Calculated properties

- amorphous Al2O3 with 7.2 OH/nm², reaction GaCl3 → GaCl2* + Cl*, 1.11 nm² cell: r²SCAN+rVV10 (remark: one patch of a glass that a learned potential made; other bonds change too; the slab has a lower form) partial charge of the reacting Al atom at the transition state from Bader analysis 2.58 e, partial charge of the reacting O atom at the transition state from Bader analysis -1.58 e, partial charge of the reacting Ga atom at the transition state from Bader analysis 1.78 e, partial charge of the reacting Cl atom at the transition state from Bader analysis -0.83 e